DFT results

With AMSET without the carriers' screening of phonons (r2SCAN's bands fitted to HSE06's, with spin-orbit coupling), we obtain for CsNaGa2Sb8 (Pmn21) (temperature: 600, bands: hse06, carriers: electrons, doping: 19) an electron POP scattering rate at 600 K (undoped crystal) of 91.0 per ps and an n-type Seebeck coefficient S (10¹⁹ cm⁻³, 600 K, AMSET) of -311 uV/K. As measured, CuO (C2/c) has a thermal conductivity of 13.5 W/(m K) (298 K) and a thermal conductivity of 17.6 W/(m K) (300 K). Calculations on CuO (P42/mmc) (temperature: 300) with Boltzmann equation in PET-OMat, on a structure that the potential relaxed and DFT didn't yield a fractional contribution of the wave-like channel to κph at room temperature from the BTE using a machine-learning potential (MLP) of 1.10 %, a relative contribution of four-phonon processes to the scattering of heat-carrying modes at room temperature, from the Boltzmann transport equation with a machine-learned potential of 9.4 %, a Λ50 at room temperature (phonon BTE, MLIP) of 60.5 nm, a phonon thermal conductivity along a at room temperature from the BTE with MLIP force constants of 29.50 W/m·K, a lattice contribution to the thermal conductivity along b at room temperature (Boltzmann transport, ML interatomic potential) of 29.50 W/m·K and a lattice thermal conductivity along [001] at room temperature obtained by solving the BTE with MLIP force constants of 23.77 W/m·K. Calculations on Pt5SiSb (P4/mmm) with r²SCAN (remark: with spin-orbit coupling) yield a ΔE vs. competing phases of 57 meV atom⁻¹. With PBEsol, with HSE06's band energies, we obtain for LiAlC (F-43m) (carriers: electrons) a μe (best axis, full e–ph matrix elements) of 1100 cm²/Vs, an electron weighted mobility μw (mobility × DOS mass^(3/2)) of 500 cm²/Vs, an electron transport relaxation time τe of 170 fs, an n-type Seebeck coefficient magnitude predicted by that model for 10¹⁸ carriers/cm³ of 380 uV/K, an acoustic phonon contribution to electron resistivity (to the nearest 5%) of 35 % and an electron density-of-states effective mass (HSE06) of 0.59 m_0. With r2SCAN+D4, we obtain for AgGeTe3 (R3m) a ΔEf of 0.02 eV per atom. With optB86b-vdW, we obtain for PdTe2 (R-3m) a net magnetization of 0.00 μB per atom. With r²SCAN, we obtain for ScW3C (P4/mmm) a net magnetization of 0.00 μB per atom. Calculations on Sr2C12HF (P-6m2) with r²SCAN yield a ΔEf of -0.49 eV per atom.